{"compound": "Pb2SeTe", "space_group": "Pm", "system": "+3% (010) biaxial strain, out-of-plane dimension fixed", "method": "PBE", "remark": "doubtful", "CBM effective mass [m_0]": 0.26}
{"compound": "Ba2O6SnZr", "space_group": "P4/mmm", "method": "r2SCAN", "CBM effective mass [m_0]": 0.40}
{"compound": "InGa2P3", "space_group": "I-4m2", "system": "-3.6% uniaxial strain along [100]", "method": "rev-vdW-DF2", "CBM effective mass [m_0]": 0.07}
{"compound": "MoSSe", "system": "ultrathin sheet, ΔL/L_0 = +1.5% along the in-plane direction orthogonal to a shortest lattice vector, other dimensions clamped", "method": "PBEsol", "CBM effective mass [m_0]": 0.50}
{"compound": "C3HfN6Sr", "space_group": "R3", "method": "LDA", "remark": "doubtful", "CBM effective mass [m_0]": 1.73}
{"compound": "O6Pb2SnTi", "space_group": "Pmm2", "method": "PBEsol", "CBM effective mass [m_0]": 0.60}
{"compound": "MoS2Se2W", "space_group": "Cm", "method": "rVV10", "remark": "doubtful", "CBM effective mass [m_0]": 0.58}
{"compound": "YNiSb", "space_group": "F-43m", "method": "r2SCAN", "CBM effective mass [m_0]": 0.77}
{"compound": "Mo2S3Te", "space_group": "Imm2", "method": "optB88-vdW", "remark": "doubtful: the gap is so narrow that the bands may be inverted", "CBM effective mass [m_0]": 0.65}
{"compound": "Sc4InN5", "space_group": "C2/m", "system": "+2% biaxial strain in the (001) plane", "method": "r2SCAN", "CBM effective mass [m_0]": 0.45}
{"compound": "Hf2O8SnTi", "space_group": "Immm", "system": "under uniaxial strain of +1.5% in the [010] direction, other dimensions fixed", "method": "PBEsol", "CBM effective mass [m_0]": 0.70}
{"compound": "GeSi2O6", "space_group": "C222", "method": "PBE", "CBM effective mass [m_0]": 0.54}
{"compound": "O6Pb2TiZr", "space_group": "P4/mmm", "method": "PBE", "remark": "doubtful", "CBM effective mass [m_0]": 0.28}
{"compound": "O4SiTi", "space_group": "C2", "system": "ε_biax = -1% in the (010) plane", "method": "WC", "remark": "doubtful", "CBM effective mass [m_0]": 1.94}
{"compound": "GaSeTeTl", "space_group": "Fmmm", "method": "PBEsol", "remark": "doubtful: the gap is so narrow that the bands may be inverted", "CBM effective mass [m_0]": 0.48}
{"compound": "S5Se3W4", "space_group": "Pm", "system": "ε_biax = +2% in the (001) plane", "method": "GFN1-xTB (tight binding)", "remark": "doubtful: it relaxed to a cell whose proportions differ from the given one's by over 8%", "CBM effective mass [m_0]": 0.61}
{"compound": "GeO4Ti", "space_group": "P-42_1m", "system": "constrained to the HfGeO4 lattice", "method": "PBE+U", "CBM effective mass [m_0]": 2.45}
{"compound": "zinc-blende GaN", "space_group": "F-43m", "system": "at a pressure of 3 GPa", "method": "MS2", "CBM effective mass [m_0]": 0.14, "measured": "GaN (zincblende, F-43m) at ambient pressure: electron mass = 0.15 m_e"}
{"compound": "BrI3Sr2", "space_group": "P3m1", "method": "PBE+D3(BJ)", "CBM effective mass [m_0]": 0.73}
{"compound": "GeMg2O6Ti", "space_group": "R3", "system": "ε_biax = -3% in the (0001) plane", "method": "LDA", "remark": "doubtful: the differences between the cells may be largely numerical noise or rounding", "CBM effective mass [m_0]": 1.59}
{"compound": "C4Si3Sn", "space_group": "P-43m", "system": "ε_biax = +1% in the (111) plane", "method": "mBJ+SOC", "CBM effective mass [m_0]": 0.46}
{"compound": "Ga4Se3Te", "space_group": "P3m1", "system": "uniaxial [11-20] strain of -1.2%", "method": "vdW-DF-cx", "CBM effective mass [m_0]": 0.09}
{"compound": "Cl3CsGe", "space_group": "Pm-3m", "system": "constrained to the CsGeBr3 lattice", "method": "AM05", "CBM effective mass [m_0]": 0.24}
{"compound": "rock-salt SeSr", "system": "ε_biax = +1% in the (001) plane", "method": "WC", "remark": "doubtful", "CBM effective mass [m_0]": 0.38}
{"compound": "In2Se4Zn", "space_group": "Aem2", "method": "PBE+D3", "CBM effective mass [m_0]": 0.11}
{"compound": "Al2Ga3In3N8", "space_group": "Cm", "system": "ε_biax = +1.5% in the (100) plane", "method": "PBE", "CBM effective mass [m_0]": 0.11}
{"compound": "Nb2O5", "space_group": "Cm", "method": "r2SCAN", "remark": "doubtful", "CBM effective mass [m_0]": 2.61, "measured": "Nb2O5 (phase not stated): electron mass = 3 m_e (density-of-states)"}
{"compound": "SnGe3Se2S2", "space_group": "Pm", "method": "PBEsol", "CBM effective mass [m_0]": 0.22}
{"compound": "Cd6Se5Te", "space_group": "Cm", "system": "+1.6% biaxial strain in the (100) plane", "method": "LDA", "remark": "doubtful: the gap is so narrow that the bands may be inverted", "CBM effective mass [m_0]": 0.04}
{"compound": "Mg5O7Zn2", "space_group": "C2/m", "system": "+3% (100) biaxial strain, out-of-plane dimension fixed", "method": "PBEsol", "CBM effective mass [m_0]": 0.26}
{"compound": "O2PbSn", "space_group": "Cmc2_1", "system": "ε_biax = +1.5% in the (001) plane", "method": "vdW-DF-C09", "CBM effective mass [m_0]": 0.23}
{"compound": "Na2TaNbO6", "space_group": "R3", "system": "+2% biaxial strain in the (0001) plane, other dimensions held", "method": "PBE", "CBM effective mass [m_0]": 0.80}